Computed values

- Na2CuCaYS4 (P-42m): LDA (remark: doubtful: it includes the strain energy of another functional's geometry) Na3CaYS4–Cu3CaYS4 mixing energy (P-43m endmembers as reference) -31.55 meV/atom
- Zr2ZnN (P6_3/mmc): LDA density of states within about 0.4 eV of the Fermi energy 0.550 states/eV per atom